Computed values

[r2SCAN+rVV10] triclinic C₁₃H₁₂N₂O₅ [P1̄]: formation energy per atom = -0.22 eV/atom
[r2SCAN+U shifted to the HSE06 gap] orthorhombic ZnMnF₄ [Pnc2]: optical absorption edge at 1 μm⁻¹ (direct transitions only) = 5.52 eV, calculated absorption onset relative to the band gap = 0.97 eV, optical absorption edge at 10 μm⁻¹ (direct transitions only) = 7.16 eV, direct absorption coefficient at 589 nm = 0.00 per μm, ideal PCE at 0.5 μm absorber thickness (direct transitions only) = 0.0 %